Crystal & Symmetry & System & Theory & Result \\
\hline
TiCo2NiSi5 (titanium cobalt nickel silicide) & P3m1, trigonal & +0.8% [11-20] uniaxial strain & r²SCAN & mean lateral strain ε_lat -0.241 % \\
WNi4 intermetallic & I4/m, tetragonal & - & r2SCAN+rVV10 & N(E) within ~0.2 eV of E_F 0.880 states/eV per atom \\
RuGa2Al6 intermetallic & P-62m, hexagonal & - & r²SCAN & N(E) within ~0.2 eV of E_F 0.247 states/eV per atom \\
Cd3Be3S2Se4 & P3m1 & - & GGA-PBEsol & E_form -0.6 eV atom⁻¹ \\